Within HSE06 on r²SCAN geometries, an O atom (bonded to 1 In and 2 Zn; to 1 In and 3 Zn without the defect; 3.05 Å from the defect) at an O vacancy holding one H (charge +1; as H on metal; the missing O was bonded to 2 In and 2 Zn; nearest metals Zn at 2.0 Å, In at 2.3 Å, In at 2.3 Å, Zn at 3.0 Å and Zn at 3.1 Å) in amorphous In-Ga-Zn-O (In:Ga:Zn = 2:1:3) (remark: such values missed their lab check; a learned potential made the glass) is found to have a quadrupole coupling C_Q of ¹⁷O of 5.24 MHz.
Within optB88-vdW on rev-vdW-DF2 geometries, an ordered monolayer of the carboxylic acid C19H38O2 (R-COOH → RCOO* + ½ H2, R = octadecyl) on (111) face of bare palladium (remark: not checked against measurements; r2SCAN+rVV10's magnetism here may be an artefact; a small difference, which magnifies errors) is found to have a reaction energy per added molecule (on going from 3.81 to 4.36 per nm², negative if favourable) of -2.6 eV and a reaction energy per added molecule (on going from 4.36 to 5.09 per nm², negative if favourable) of -1.5 eV.
V_O near the a-Al$_2$O$_3$/bixbyite-In$_2$O$_3$(001) interface (1.1 Å into the amorphous Al2O3 from interface 2, at a site bonded to 3 Al + 1 In, Fermi level at the VBM of bixbyite In2O3, against O2 molecules) was studied in HSE06 (remark: one site in one model; a charge may be bound only by the small cell; not checked against measurements), where its formation energy (charge +1) equals 1.98 eV.
Within optB88-vdW//rev-vdW-DF2, the reaction Ru(CO)4* → Ru(CO)3* + CO* on Ru(0001) precovered with 7.9 NH per nm² (1.02 nm² cell) (remark: the same calculation in rev-vdW-DF2 missed its lab check on clean surfaces' barriers; a ligand is bound by another atom than usual; the layer rearranges into a higher form than its reference, and a lower one may exist; the top lies below the separated reactants or products) is found to have an activation barrier from the adsorbed reactant of -0.07 eV.
the aqueous oxidation of the Ge-Te bond of GeH2(OH)-TeGeH3 (a cluster model of GeTe) by Br2 (3 further explicit waters, etchant at 1 mol/L, multistep oxidation) was studied in ωB97M-V/SMD//B3LYP-D4 (remark: this method missed its lab check), where its gas-phase electronic part of the Gibbs energy barrier at 25 °C equals -74.9 kJ/mol, its continuum solvation part of the Gibbs energy barrier at 25 °C equals 33.5 kJ/mol, its zero-point part of the Gibbs energy barrier at 25 °C equals 9.0 kJ/mol and its thermal enthalpy part of the Gibbs energy barrier at 25 °C equals -2.6 kJ/mol.
Within PBEsol ΔSCF on r²SCAN+rVV10 geometries, a surface Pt atom (bonded to 9 Pt, and to Cl of the adsorbate; level with the adsorbate-free surface's top heavy atom; one of 4 alike) beside the adsorbed product of the step SiH2Cl2 → SiH2Cl* + Cl* on clean (111) surface of platinum (coverage = 0.94/nm2) (remark: its lab check passed, but had no case like this; the program warned about the relaxation's electronic state; the product may have lower forms) is found to have a core-level Pt 4f7/2 binding energy (from the Fermi level, calibrated to one measured line) of 70.95 eV and a core-level Pt 4f7/2 binding-energy shift (relative to the substrate's own line) of -0.11 eV.
The reaction Ge2H5* → GeH2* + GeH3* (decomposition of an adsorbed fragment; the group's GeH3 moves to a surface Si atom that is three or more bonds from its site, and its Ge atom bonds to a surface Ge atom that is two bonds from its site) at the two atoms of one dimer (Si-Ge2H5 and Si-H) on otherwise bare Si$_{0.5}$Ge$_{0.5}$(001)-2×1 surface, biaxially strained by −2.0% to match the in-plane lattice of Si (surface supercell of 2.36 nm²) was studied in rev-vdW-DF2//r²SCAN+rVV10 (remark: r2SCAN+rVV10 missed its lab check on barriers; a bare dimer is flat rather than buckled in some state; a state with two lone dangling bonds may have a lower, spin-polarized form; one random arrangement of the alloy; other bonds change too; the forward barrier counts from a state in which a bond has already changed; the surface rearranged as it relaxed), where its activation barrier (from the start of the path) equals 1.37 eV and its reverse barrier (from an intermediate) equals 0.53 eV.
Within HISS, a Si monovacancy near the interface between Al$_2$O$_3$ and Si(001) (4.6 Å into the Si from interface 2, the lower (001) face of Si against Al2O3, at a site bonded to 4 Si) (remark: one site in one model; shallow levels aren't counted; a nearby site is lower; a lower state of another sort isn't counted) is found to have a stable charge with the Fermi level at the VBM of Si of 1 e and a stable charge with the Fermi level at the CBM of Si of -2 e.